Relaxed structures from a DFT study of one Kr atom in amorphous HfAl2O5

They can include metastable forms, forms that only their symmetry keeps from distorting, and reference structures, such as a clean host or a free molecule. Many lattices were held, and may come from another functional. Learned potentials proposed many of the starting structures, and made any amorphous part.

A cell of the film with one added Kr (28 Al, 14 Hf, 1 Kr and 70 O atoms), relaxed in r2SCAN+rVV10:
113
Lattice="10.7325 -0.2375 -0.228 -0.2311 10.6139 0.0199 -0.227 0.023 10.953" pbc="T T T"
O 9.299 3.992 -0.105
O 9.472 0.05 -0.012
Hf 3.759 6.656 0.009
Al 8.995 7.246 0.01
Hf 8.788 2.051 0.386
Al 5.675 3.314 0.403
O 10.478 8.451 0.398
O 5.601 9.741 0.468
O 1.971 6.557 0.73
Al 6.219 8.14 0.721
Hf 0.354 5.408 0.825
Al 4.67 0.305 1.01
O 0.192 2.399 1.155
O 7.215 3.359 1.165
O 7.902 8.192 1.239
O 2.811 10.025 1.163
O 4.867 2.046 1.329
Kr 2.76 3.741 1.317
O 9.402 6.106 1.41
O 4.981 7.182 1.537
Al 8.117 4.848 1.639
Hf 9.459 9.72 1.711
O 8.538 0.963 2.126
O 0.727 0.063 2.436
Al 1.019 1.803 2.613
O 7.034 5.952 2.55
O 0.626 4.824 2.683
O 4.892 0.153 2.903
O 8.785 3.732 2.938
O 2.704 1.501 3.103
Hf 2.393 10.049 3.133
Al 4.527 2.11 3.248
Al 5.448 6.6 3.235
Al 7.944 7.429 3.202
Al 7.96 2.175 3.271
O 4.43 4.051 3.446
O 9.112 8.781 3.467
Al 10.402 3.816 3.633
O 6.293 8.221 3.556
O 6.321 2.485 3.768
O 3.768 6.511 3.811
O -0.029 2.31 3.917
O 1.327 8.427 3.877
Al 5.29 9.569 4.092
Al 3.044 4.955 4.365
O 3.65 9.093 4.484
O 8.818 6.66 4.603
O 8.347 1.37 4.816
Al 5.663 4.127 4.756
O 2.103 3.541 4.882
Al 2.701 7.591 4.861
Hf 10.405 8.109 4.95
Al 10.058 1.075 4.985
O 6.157 5.887 4.992
O 1.681 6.085 5.04
O 4.477 2.004 5.113
O 0.147 10.519 5.196
O 9.995 4.236 5.288
O 5.943 10.209 5.617
Hf 6.462 1.656 5.895
O 7.025 3.694 5.896
O 4.269 4.641 5.958
Hf 8.356 5.292 6.07
Al 0.67 5.302 6.2
Hf 3.169 2.912 6.414
O 3.599 7.181 6.435
Al 5.118 6.255 6.516
O 1.401 8.696 6.529
O 10.414 6.406 6.605
O 9.495 8.918 6.606
O 10.326 1.42 6.697
O 6.199 7.667 7.127
Al 5.689 9.303 7.107
O 2.23 1.398 7.302
O 1.5 4.296 7.295
Hf 0.552 10.517 7.256
O 5.139 1.77 7.442
O 7.752 1.389 7.618
Al 9.242 2.351 7.714
O 8.974 4.044 7.862
O 8.172 6.287 7.861
O 4.173 9.269 7.936
Hf 2.627 8.031 8.035
O 5.598 5.535 8.113
Hf 9.811 7.646 8.187
O 6.271 10.097 8.618
O 3.351 3.326 8.728
O 2.015 10.069 8.678
Al 6.688 6.922 8.804
O 10.259 9.797 8.792
Al 2.966 1.159 8.937
Al 6.012 1.431 8.947
Al 2.036 4.558 8.879
O 2.972 6.045 9.024
Hf 8.506 -0.166 9.139
Al 4.796 4.364 9.092
O 0.921 7.91 9.197
O 9.723 1.833 9.334
Al 8.648 5.013 9.354
O 8.175 8.33 9.411
O 5.86 3.088 9.638
Al 4.759 9.461 9.667
O 4.441 0.665 9.848
O 9.885 6.229 9.853
O 5.516 7.743 9.964
O 0.871 4.137 10.094
O 1.711 1.232 10.225
O 7.248 1.157 10.201
O 3.158 8.531 10.172
O 7.415 6.002 10.282
Al 0.493 2.435 10.427
Hf 1.188 9.511 10.499
O 4.608 4.856 10.825

A cell of the film with one added Kr (28 Al, 14 Hf, 1 Kr and 70 O atoms), relaxed in r2SCAN+rVV10:
113
Lattice="10.7325 -0.2375 -0.228 -0.2311 10.6139 0.0199 -0.227 0.023 10.953" pbc="T T T"
Hf 3.856 6.49 -0.047
O 9.481 -0.048 0.073
Al 9.133 7.058 0.084
Hf 8.776 1.937 0.378
Al 5.741 3.286 0.364
Hf 0.335 4.747 0.572
O 5.621 9.639 0.606
O -0.162 8.643 0.678
Al 6.284 8.035 0.824
O 0.258 2.455 0.909
Al 4.692 0.332 0.981
O 7.274 3.346 1.201
O 2.815 10.097 1.206
O 4.773 2.135 1.263
O 8.005 8.038 1.305
O 9.571 5.765 1.353
O 5.003 7.03 1.546
Al 8.131 4.816 1.835
Kr 1.828 7.067 1.849
Hf 9.633 9.662 1.78
O 8.565 0.989 2.174
O 0.752 0.327 2.376
Al 1.029 2.17 2.55
O 0.861 4.161 2.532
O 7.069 5.97 2.627
O 4.867 0.295 2.921
O 8.862 3.718 3.049
O 2.694 1.772 3.087
Al 4.463 2.294 3.138
Hf 2.358 10.304 3.152
Al 7.904 2.204 3.286
Al 5.417 6.567 3.289
Al 7.895 7.495 3.285
O 4.267 4.192 3.395
O 6.227 8.255 3.536
O 9.089 8.816 3.528
O 6.235 2.581 3.713
Al 10.542 3.737 3.741
O 3.744 6.681 3.887
O 1.265 8.693 3.887
O -0.05 2.228 3.987
Al 5.242 9.638 4.072
Al 2.963 5.139 4.361
O 3.585 9.284 4.493
O 8.767 6.688 4.658
Al 5.471 4.075 4.813
O 8.207 1.377 4.851
O 1.528 6.329 4.926
Al 2.644 7.817 4.937
Al 9.928 1.005 4.985
O 1.779 3.886 5.011
O 6.1 5.846 4.982
Hf 10.406 8.083 5.005
O 4.441 2.363 5.227
O 0.065 10.492 5.246
O 9.985 4.296 5.313
O 5.886 10.211 5.638
Hf 6.317 1.668 5.946
O 6.887 3.671 5.94
O 4.116 4.778 5.941
Hf 8.296 5.244 6.07
Al 0.71 5.353 6.157
O 3.652 7.292 6.385
Hf 2.92 3.16 6.532
Al 5.12 6.286 6.517
O 1.459 8.678 6.481
O 10.205 1.354 6.7
O 9.525 8.889 6.692
O -0.285 6.676 6.833
O 6.264 7.639 7.133
Al 5.725 9.27 7.136
O 2.169 1.45 7.244
Hf 0.549 10.503 7.247
O 1.626 4.638 7.41
O 4.903 1.408 7.585
O 7.533 1.453 7.647
Al 9.112 2.271 7.71
O 8.898 3.969 7.779
O 8.244 6.255 7.867
O 5.739 5.468 8.039
Hf 2.693 7.982 8.043
O 4.273 9.157 8.063
Hf 9.907 7.563 8.232
O 2.118 9.998 8.555
Al 3.237 1.02 8.697
O 3.397 3.418 8.651
O 6.363 9.98 8.663
Al 6.764 6.879 8.823
O 3.282 6.104 8.896
Al 6.065 1.318 8.956
Al 4.881 4.348 9.035
Al 2.09 4.666 9.115
O -0.38 9.96 9.068
O 1.017 7.835 9.246
Hf 8.326 10.29 9.243
O 9.627 1.565 9.251
Al 8.655 4.95 9.266
O 8.29 8.217 9.486
O 5.889 3 9.589
O 0.68 3.757 9.68
O 10.007 6.036 9.847
Al 4.828 9.352 9.784
O 4.499 0.54 9.956
O 5.588 7.653 10.039
O 1.838 1.08 10.079
Al 0.495 2.132 10.174
O 7.227 1.021 10.267
O 7.5 5.932 10.271
O 3.178 8.461 10.274
Hf 1.31 9.551 10.452
O 9.037 3.786 10.588
O 4.748 4.814 10.783
O 2.044 5.248 10.899

A cell of the film (28 Al, 14 Hf and 70 O atoms), relaxed in r2SCAN+rVV10:
112
Lattice="10.7325 -0.2375 -0.228 -0.2311 10.6139 0.0199 -0.227 0.023 10.953" pbc="T T T"
Hf 3.84 6.561 -0.051
Al 9.069 7.035 -0.064
O 4.546 4.747 0.068
Al 5.692 3.445 0.193
O 9.499 -0.071 0.382
Hf 8.902 2.081 0.379
O -0.04 8.445 0.486
O 5.801 9.771 0.522
Hf 0.471 5.067 0.606
O 2.025 6.258 0.612
Al 6.349 8.093 0.7
O 0.34 2.5 0.892
O 7.266 3.577 1.016
O 8.063 8.105 1.059
O 5.097 2.086 1.239
O 9.589 5.899 1.303
Al 6.122 0.632 1.454
O 5.058 7.19 1.5
Al 8.134 4.951 1.688
Hf 9.898 9.186 1.758
O 7.784 1.168 1.919
Al 1.182 1.789 2.243
O 0.919 0.057 2.277
O 1.09 4.52 2.563
O 7.068 5.996 2.648
O 9.05 3.655 2.695
O 2.781 1.539 2.966
O 5.422 0.397 3.095
Al 4.504 2.193 3.063
Al 7.805 2.437 3.119
Al 5.222 6.57 3.187
O 4.099 4.038 3.271
Al 2.581 4.916 3.523
O 3.393 6.515 3.495
O 9.038 8.521 3.458
Al 7.701 7.373 3.6
O 0.104 2.139 3.699
O 6.257 2.891 3.692
O 6.099 8.186 3.697
O 1.097 8.58 3.676
Al -0.07 3.906 3.799
Hf 1.843 10.463 4.128
Al 5.177 9.618 4.17
O 3.472 9.223 4.345
O 8.264 1.489 4.569
Al 2.524 7.628 4.62
Al 9.937 1.051 4.766
Al 5.265 4.047 4.769
O 5.619 5.821 4.818
O 1.116 6.471 4.84
O 1.815 3.979 4.906
O 8.591 6.611 4.91
O 4.466 2.235 5.025
Hf 10.403 7.86 4.96
O -0.098 10.41 4.989
O 10.022 4.147 5.156
Hf 6.424 1.688 5.718
O 5.833 10.208 5.731
O 2.204 0.975 5.854
O 6.902 3.766 5.932
Al 0.756 5.239 6.046
Hf 8.448 5.043 6.168
O 3.467 7.098 6.194
O 1.481 8.812 6.257
Hf 2.783 2.867 6.421
O 4.29 4.346 6.351
O 10.19 1.359 6.474
Al 5.001 6.198 6.498
O 9.646 8.843 6.607
O 10.441 6.254 6.656
Hf 0.776 0.002 7.141
O 6.187 7.553 7.079
Al 5.807 9.226 7.2
O 1.585 4.42 7.312
O 5.249 1.999 7.357
O 7.645 1.416 7.503
Al 9.213 2.159 7.694
O 9.074 3.875 7.821
Hf 2.646 8.051 7.82
O 8.165 6.143 7.885
Al 5.114 3.744 8.039
O 4.287 9.08 8.035
O 5.584 5.451 8.084
Hf 9.833 7.536 8.138
O 1.498 1.816 8.241
O 2.102 10.128 8.461
O 3.453 3.22 8.579
O 6.438 10.027 8.659
Al 6.179 1.386 8.836
Al 6.625 6.758 8.8
O 10.291 9.791 8.81
Al 2.328 4.588 8.87
O 3.005 6.231 8.918
O 0.985 7.933 8.986
Al 2.975 1.156 9.106
O 9.746 1.589 9.3
Al 8.667 4.919 9.256
O 8.292 8.201 9.415
O 5.995 3.127 9.47
Hf 8.38 10.263 9.479
O 4.603 0.677 9.556
O 9.995 6.069 9.75
Al 4.743 9.508 9.784
Al 0.711 2.224 10.033
O 5.53 7.718 9.98
O 1.208 3.96 10.065
O 7.348 1.168 10.212
O 7.467 5.905 10.269
Hf 1.222 9.46 10.328
O 3.125 8.74 10.443
O 1.865 0.914 10.569
O 9.197 3.855 10.558

A cell of the film (28 Al, 14 Hf and 70 O atoms), relaxed in r2SCAN+rVV10:
112
Lattice="10.7325 -0.2375 -0.228 -0.2311 10.6139 0.0199 -0.227 0.023 10.953" pbc="T T T"
O 9.324 3.927 -0.14
Hf 3.794 6.583 -0.031
O 9.522 0.034 0.06
Al 9.121 7.207 0.096
Hf 8.811 2.023 0.423
Al 5.626 3.281 0.35
O 5.603 9.707 0.519
O -0.169 8.681 0.662
Hf 0.405 5.212 0.795
O 2.07 6.262 0.771
Al 6.262 8.112 0.788
Al 4.658 0.32 0.945
O 7.182 3.35 1.127
O 2.812 10.063 1.15
O 0.284 2.522 1.154
O 7.967 8.167 1.232
O 4.726 2.083 1.258
Al 8.092 4.897 1.502
O 9.568 6 1.462
O 4.989 7.104 1.512
Hf 9.531 9.664 1.775
O 8.578 0.977 2.178
O 0.751 0.161 2.409
Al 1.036 1.878 2.611
O 7.049 5.941 2.56
O 1.062 4.601 2.706
O 8.937 3.713 2.752
O 4.874 0.222 2.91
O 2.699 1.649 3.116
Hf 2.416 10.139 3.121
Al 4.496 2.179 3.152
Al 7.94 2.264 3.238
Al 5.308 6.562 3.228
O 4.221 4.059 3.303
Al 7.868 7.375 3.342
O 6.226 8.208 3.523
O 9.129 8.651 3.476
Al 10.483 3.83 3.61
Al 2.654 4.928 3.584
O 3.472 6.499 3.621
O 6.281 2.581 3.689
O 1.322 8.607 3.764
O 0.069 2.342 3.988
Al 5.277 9.594 4.075
O 3.653 9.073 4.45
O 8.327 1.481 4.809
Al 5.418 4.085 4.803
O 8.69 6.632 4.771
Al 2.6 7.612 4.782
O 5.772 5.877 4.864
O 1.106 6.541 4.942
Al 10.026 1.088 4.98
O 1.96 4.11 5.009
O 4.475 2.263 5.097
O 9.998 4.228 5.243
Hf -0.261 8.217 5.17
O 0.076 10.507 5.188
O 5.948 10.236 5.597
Hf 6.438 1.709 5.904
O 6.981 3.761 5.867
Al 0.75 5.273 6.103
Hf 8.444 5.204 6.184
Hf 3.027 3.081 6.403
O 4.424 4.486 6.363
O 3.473 7.051 6.352
O 1.431 8.714 6.483
Al 5.067 6.224 6.556
O 9.56 8.815 6.628
O 10.307 1.399 6.7
O 10.405 6.241 6.77
O 6.232 7.622 7.077
Al 5.751 9.282 7.09
O 2.261 1.387 7.183
Hf 0.554 10.495 7.214
O 5.129 1.575 7.446
O 1.416 4.289 7.363
O 7.726 1.401 7.648
Al 9.254 2.294 7.765
O 8.992 3.979 7.919
O 4.245 9.141 7.942
O 8.178 6.218 7.998
Hf 2.627 8.003 7.992
O 5.615 5.612 8.233
Hf 9.85 7.583 8.207
O 6.338 10.026 8.635
O 2.075 10.052 8.599
O 3.337 3.262 8.651
Al 3.069 1.138 8.807
O 10.293 9.8 8.795
Al 6.087 1.365 8.923
Al 2.068 4.537 8.908
Al 6.725 6.923 8.865
Al 4.802 4.293 8.985
O 2.963 6.039 8.973
O 0.956 7.913 9.203
Hf 8.329 10.38 9.235
O 9.779 1.781 9.37
Al 8.672 4.993 9.388
O 8.237 8.271 9.466
O 5.862 3.039 9.583
Al 4.793 9.398 9.687
O 4.48 0.603 9.845
O 9.979 6.147 9.912
O 5.573 7.719 10.019
O 7.284 1.125 10.229
O 1.79 1.179 10.152
O 1.055 4.037 10.211
O 3.169 8.496 10.182
Al 0.576 2.355 10.432
O 7.494 5.942 10.471
Hf 1.247 9.55 10.455
O 4.464 4.732 10.762

A cell of the film with one added Kr (28 Al, 14 Hf, 1 Kr and 70 O atoms), relaxed in r2SCAN+rVV10:
113
Lattice="10.4811 0.2632 -0.0373 0.2635 10.5905 -0.1359 -0.0382 -0.1349 10.8374" pbc="T T T"
O 6.523 5.867 0.037
Hf 4.687 6.866 -0.014
Hf 4.421 10.197 0.062
O 3.813 1.82 0.315
O 8.077 1.846 0.444
O 8.61 7.075 0.366
O 5.789 8.599 0.387
O 8.617 9.906 0.674
O 5.512 3.477 0.808
O 3.298 8.436 0.779
O 2.57 3.972 0.859
Al 9.58 8.415 0.901
Al 1.737 5.549 1.131
Kr 1.022 10.186 1.323
O 5.908 0.298 1.355
Hf 1.965 2.076 1.37
O 10.379 2.656 1.392
O 10.595 5.566 1.445
Al 7.528 6.264 1.464
O 7.967 4.549 1.681
Al 9.729 4.2 1.862
O 4.472 6.3 1.97
Al 6.303 9.123 2.041
O 3.34 0.511 2.096
Hf 5.069 1.91 2.216
Hf 8.187 0.81 2.302
O 7.176 7.594 2.527
Al 3.419 7.803 2.465
O 2.096 6.506 2.64
O 9.854 8.433 2.769
O 4.79 8.893 2.992
O 6.954 2.328 3.052
Al 4.665 5.076 3.24
O 7.449 9.966 3.18
O 3.929 3.377 3.286
O 9.692 0.764 3.437
O 1.588 1.869 3.389
O 2.387 8.926 3.436
O 9.394 3.84 3.528
Al 3.75 10.275 3.54
Al 7.625 3.888 3.624
O 6.33 5.115 3.767
Al 8.257 8.287 3.78
Al 0.758 8.427 3.934
O 4.963 0.789 4.047
Al 1.877 5.806 4.257
O 1.302 4.19 4.435
Al 0.649 0.704 4.505
Al 2.564 2.899 4.457
O 3.635 5.612 4.611
O 8.555 6.716 4.646
O 2.602 0.491 5.072
Al 10.101 3.824 5.122
O 0.85 6.999 5.076
O 0.539 9.647 5.212
O 7.886 9.187 5.302
Hf 6.406 0.304 5.413
O 7.99 4.143 5.44
Al 7.028 5.806 5.526
O 0.073 1.905 5.655
O 7.907 1.53 5.812
O 5.959 7.229 5.882
Al 9.691 6.634 6.033
O 3.132 3.277 6.14
Al 4.083 4.79 6.146
O 5.772 4.594 6.352
O 10.307 5.024 6.444
O 5.277 9.732 6.425
Al 3.59 10.388 6.368
O 2.908 8.774 6.532
O 5.562 1.698 6.792
Al 1.124 8.644 6.772
O 9.904 8.16 6.99
Hf 7.021 3.149 7.063
O 8.085 6.445 7.053
Hf 7.61 8.484 7.129
Hf 9.502 1.09 7.174
O 3.531 6.014 7.22
Hf 4.591 7.757 7.22
O 8.962 2.94 7.643
O 7.937 10.467 7.584
O 0.838 10.138 7.707
Al 2.568 2.822 7.804
O 3.128 0.869 7.867
O 0.93 2.122 8.06
Hf 10.311 4.275 8.392
O 1.463 7.492 8.363
Al 4.978 1.381 8.46
O 1.839 4.383 8.502
O 6.219 7.613 8.489
O 7.209 4.548 8.738
Al 2.746 5.886 8.846
Al 1.587 0.544 8.918
O 4.013 2.83 8.862
Al 10.223 7.839 8.856
O 9.766 6.125 8.979
O 6.626 2.068 9.13
O 8.508 8.498 9.074
O 3.781 7.605 9.185
O 9.305 0.883 9.322
Hf 7.72 6.455 9.291
O 5.608 10.517 9.318
Hf 7.794 10.647 9.695
O 4.187 5.078 9.793
O 2.671 9.871 9.764
O 9.312 3.684 10.14
Al 2.134 8.137 10.06
O 1.13 1.47 10.395
Al 3.98 3.46 10.545
Hf 7.179 3.523 10.508
O 0.328 8.11 10.524
Al 9.821 2.036 10.584
O 2.221 6.321 10.579

A cell of the film with one added Kr (28 Al, 14 Hf, 1 Kr and 70 O atoms), relaxed in r2SCAN+rVV10:
113
Lattice="10.4811 0.2632 -0.0373 0.2635 10.5905 -0.1359 -0.0382 -0.1349 10.8374" pbc="T T T"
Hf 4.519 10.133 0.006
O 6.655 5.912 0.115
Hf 4.713 6.827 0.13
O 3.875 1.753 0.216
O 8.864 7.19 0.413
O 5.916 8.597 0.41
O 8.168 1.833 0.471
O 5.601 3.414 0.738
O 2.588 3.802 0.752
O 3.462 8.457 0.845
O 8.627 9.911 0.811
Al 9.923 8.578 0.907
O 6.03 0.364 1.138
Hf 2.031 1.943 1.307
Al 2.077 5.505 1.286
O 10.42 2.492 1.462
Al 7.762 6.364 1.454
Al 7.046 9.337 1.601
O 0.453 5.098 1.68
O 4.136 5.757 1.743
O 0.884 9.016 1.706
O 8.138 4.65 1.774
Al 9.879 4.114 1.936
O 3.417 0.41 1.988
Hf 5.155 1.876 2.118
Al 2.392 8.347 2.191
Hf 8.448 1.084 2.414
O 7.217 7.692 2.47
O 2.076 6.717 2.772
O 6.958 2.406 3.005
O 9.644 8.38 2.969
O 7.526 10.291 3.125
O 3.982 3.306 3.238
Al 4.631 5.005 3.232
O 10.1 0.626 3.364
O 1.908 1.752 3.482
O 9.363 3.487 3.517
Al 0.396 9.244 3.487
Al 7.625 3.968 3.585
O 2.311 9.464 3.565
Kr 4.813 8.198 3.73
Al 3.175 0.278 3.755
O 6.294 5.147 3.775
Al 8.226 8.071 3.883
O 4.891 0.763 4.004
Al 1.816 5.95 4.344
Al 2.586 3.144 4.437
O 1.205 4.264 4.375
O 3.576 5.443 4.63
Al 0.841 0.743 4.74
O 8.553 6.546 4.711
Al 10.008 3.806 5.151
O 7.701 9.078 5.222
Hf 6.415 0.286 5.346
O 0.433 9.731 5.288
O 2.583 0.619 5.412
O 8.022 4.111 5.417
O 0.924 6.967 5.444
Al 7.046 5.739 5.64
O 7.952 1.475 5.705
O 0.089 1.945 5.712
O 5.944 7.117 6.003
Al 9.747 6.627 6.11
O 3.106 3.287 6.16
Al 4.124 4.749 6.203
O 5.818 4.502 6.387
O 10.264 4.964 6.491
O 2.963 8.725 6.544
O 5.36 9.677 6.49
Al 3.673 10.323 6.496
Al 1.135 8.515 6.594
O 5.614 1.65 6.782
O 9.822 8.219 7.005
Hf 7.091 3.059 7.066
O 8.094 6.458 7.101
Hf 7.529 8.488 7.143
Hf 9.56 0.957 7.164
O 3.585 5.945 7.297
Hf 4.573 7.689 7.33
O 7.981 10.472 7.518
O 9.009 2.842 7.654
O 0.914 10.044 7.687
Al 2.599 2.788 7.832
O 3.215 0.841 7.978
O 0.991 2.057 8.193
O 1.504 7.362 8.317
Hf 10.33 4.245 8.419
Al 5.016 1.372 8.464
O 1.849 4.342 8.545
O 6.232 7.584 8.545
O 4.114 2.884 8.8
O 7.324 4.541 8.769
Al 10.239 7.882 8.769
Al 1.628 0.438 8.932
Al 2.722 5.868 8.908
O 9.799 6.138 8.972
O 6.69 2.058 9.137
O 8.452 8.535 9.089
O 5.698 10.464 9.235
O 9.318 0.836 9.3
Hf 7.783 6.496 9.329
O 3.813 7.553 9.278
O 2.791 9.799 9.729
Hf 7.814 10.641 9.667
O 4.193 5.1 9.854
Al 2.118 8.14 9.976
O 9.429 3.623 10.208
O 0.343 8.388 10.258
O 1.102 1.132 10.515
Al 4.043 3.44 10.509
Hf 7.28 3.524 10.506
Al 9.87 1.932 10.598
O 2.174 6.373 10.67

A cell of the film with one added Kr (28 Al, 14 Hf, 1 Kr and 70 O atoms), relaxed in r2SCAN+rVV10:
113
Lattice="10.4811 0.2632 -0.0373 0.2635 10.5905 -0.1359 -0.0382 -0.1349 10.8374" pbc="T T T"
Hf 4.37 10.225 0
Hf 4.655 6.826 0.087
O 3.824 1.734 0.249
O 6.532 5.923 0.159
O 7.971 1.687 0.365
O 8.749 7.063 0.448
O 5.639 3.255 0.539
O 2.789 3.911 0.502
O 5.664 8.556 0.475
O 8.67 9.891 0.598
O 3.111 8.62 0.675
Al 1.738 5.242 0.92
Al 9.654 8.464 0.902
O 5.851 0.178 1.328
Hf 2.006 2.189 1.427
O 8.314 4.548 1.456
Al 7.664 6.199 1.491
O 9.992 2.027 1.573
O 0.72 4.009 1.593
O 3.255 0.383 2.026
O 4.086 6.64 2.044
Hf 5.096 1.847 2.126
Al 9.7 3.696 2.087
Al 2.627 7.739 2.055
Al 6.228 9.091 2.073
Hf 8.443 0.634 2.227
O 1.503 6.397 2.291
O 6.981 7.41 2.588
O 9.671 8.295 2.716
Kr 5.915 4.466 2.845
O 3.582 2.981 2.868
O 7.14 2.031 3.012
O 7.486 9.836 3.11
O 10.351 10.721 3.168
O 4.835 8.758 3.338
O 2.147 8.879 3.281
O 1.418 1.938 3.431
Al 3.7 10.174 3.448
Al 4.64 6.984 3.72
O 9.352 3.576 3.793
Al 8.143 8.163 3.784
Al 0.419 8.756 3.888
O 4.977 0.706 3.953
Al 1.577 5.998 4.049
Al 2.59 3.013 4.294
O 1.335 4.308 4.347
Al 7.883 2.848 4.399
Al 0.765 0.66 4.513
O 3.202 6.262 4.542
O 8.358 6.636 4.737
O 5.484 5.91 4.765
O 2.578 0.387 4.929
O 0.501 7.1 4.875
Al 10.464 3.791 5.135
Hf 6.403 0.229 5.318
O 7.971 9.176 5.276
O 8.094 1.403 5.4
O 0.512 9.722 5.4
O 7.458 4.106 5.483
O 0.222 1.862 5.711
Al 6.919 5.903 5.817
O 3.268 3.529 5.916
Al 4.199 5.221 5.894
Al 9.667 6.634 5.982
O 6.14 7.59 6.213
Al 3.532 10.443 6.281
O 10.248 4.999 6.382
O 5.221 9.92 6.407
O 2.909 8.85 6.573
O 5.732 1.768 6.653
O 5.669 4.867 6.933
Al 1.136 8.736 6.855
O 9.941 8.125 7.029
Hf 9.478 1.043 7.124
O 3.596 6.291 7.164
O 8.136 6.404 7.181
Hf 7.75 8.49 7.159
Hf 6.865 3.357 7.319
Hf 4.637 7.998 7.43
O 8.933 2.933 7.486
O 7.93 10.516 7.456
Al 2.696 2.999 7.637
O 3.141 1.018 7.691
O 0.865 10.266 7.747
O 1.071 2.273 8.174
Al 5.014 1.324 8.268
O 1.891 4.525 8.302
Hf 10.322 4.24 8.384
O 1.484 7.613 8.38
O 4.165 2.862 8.678
O 6.323 7.729 8.672
Al 2.868 5.924 8.788
Al 1.653 0.682 8.908
O 7.443 4.575 8.924
Al 10.278 7.832 8.916
O 6.675 2.057 9.044
O 9.857 6.113 9.09
O 8.605 8.539 9.121
O 9.264 0.83 9.235
O 5.609 10.5 9.21
O 3.817 7.618 9.291
Hf 7.753 6.516 9.397
O 2.786 9.92 9.523
Hf 7.744 10.652 9.633
O 4.298 5.119 9.716
Al 2.145 8.255 9.975
O 9.526 3.445 10.103
Al 4.152 3.406 10.355
O 2.193 6.288 10.546
O 1.116 1.259 10.567
Al 9.838 1.788 10.605
Hf 7.368 3.437 10.562
O 0.417 8.258 10.591

A cell of the film with one added Kr (28 Al, 14 Hf, 1 Kr and 70 O atoms), relaxed in r2SCAN+rVV10:
113
Lattice="10.4811 0.2632 -0.0373 0.2635 10.5905 -0.1359 -0.0382 -0.1349 10.8374" pbc="T T T"
Hf 4.361 10.237 -0.022
Hf 4.645 6.856 0.052
O 3.847 1.772 0.24
O 6.494 5.926 0.275
O 5.748 8.599 0.323
O 7.959 1.776 0.37
O 2.685 3.93 0.476
O 8.67 7.009 0.61
O 8.657 9.94 0.622
O 3.214 8.529 0.677
O 5.564 3.426 0.756
Al 9.609 8.453 0.912
Al 1.816 5.345 1.052
O 5.835 0.246 1.291
Hf 1.92 2.23 1.432
O 8.193 4.516 1.548
O 10.035 2.157 1.55
O 0.69 4.198 1.692
Al 7.42 6.103 1.862
O 3.246 0.416 2.011
O 4.341 6.539 2.026
Al 6.272 9.22 1.993
Hf 5.049 1.905 2.1
Al 9.676 3.816 2.1
Hf 8.502 0.735 2.23
Al 3.089 7.86 2.277
O 1.846 6.52 2.429
O 7.1 7.747 2.489
O 9.816 8.405 2.699
O 3.415 2.985 2.766
O 7.202 2.16 2.943
O 4.722 8.715 3.104
O 7.536 10.029 3.148
O 10.388 10.8 3.174
O 2.246 8.996 3.327
O 1.359 1.934 3.443
O 6.511 5.646 3.469
Al 3.711 10.232 3.461
Al 5.11 6.749 3.7
Al 8.268 8.333 3.68
O 9.4 3.639 3.81
Al 0.558 8.812 3.852
O 4.999 0.633 3.958
Al 1.853 6.031 4.133
Al 2.499 2.977 4.281
Al 7.937 2.898 4.39
Kr 5.313 3.415 4.395
O 1.375 4.379 4.386
O 8.712 6.72 4.415
O 3.604 5.89 4.515
Al 0.766 0.694 4.566
O 2.624 0.441 5.003
O 0.805 7.183 5.006
Al 10.477 3.882 5.166
Al 7.215 5.922 5.205
Hf 6.441 0.228 5.339
O 7.806 9.053 5.264
O 8.094 1.437 5.389
O 0.517 9.751 5.396
O 5.711 7.072 5.45
O 7.625 4.175 5.551
O 0.2 1.929 5.721
Al 9.746 6.728 5.904
O 2.998 3.354 6.032
Al 3.909 4.944 6.065
Al 3.608 10.378 6.327
O 10.272 5.089 6.418
O 5.291 9.691 6.373
O 2.921 8.788 6.561
O 5.738 1.726 6.746
O 8.063 6.549 6.74
O 5.458 4.733 6.798
Al 1.128 8.682 6.817
O 9.892 8.182 7.036
O 3.287 6.14 7.131
Hf 9.518 1.108 7.156
Hf 4.579 7.702 7.174
Hf 7.727 8.507 7.181
Hf 6.836 3.466 7.372
O 7.98 10.543 7.437
O 8.878 2.985 7.534
Al 2.53 2.868 7.741
O 3.113 0.925 7.765
O 0.814 10.178 7.776
O 0.905 2.161 8.172
O 6.279 7.589 8.333
Al 4.982 1.4 8.354
Hf 10.233 4.295 8.409
O 1.78 4.426 8.44
O 1.426 7.559 8.389
O 4.026 2.86 8.733
Al 2.761 5.879 8.841
Al 1.577 0.587 8.949
Al 10.219 7.883 8.904
O 7.348 4.72 8.951
O 9.661 6.186 9.041
O 6.581 2.202 9.126
O 3.805 7.572 9.145
O 8.494 8.562 9.162
O 5.634 10.553 9.22
O 9.239 0.896 9.252
Hf 7.693 6.611 9.619
O 2.711 9.871 9.619
O 4.272 5.117 9.719
Hf 7.462 0.14 9.809
Al 2.12 8.184 10.015
O 9.445 3.56 10.142
Al 4.099 3.432 10.416
O 1.079 1.286 10.554
Al 9.804 1.897 10.592
O 2.169 6.303 10.557
O 0.354 8.24 10.571
Hf 7.281 3.564 10.659
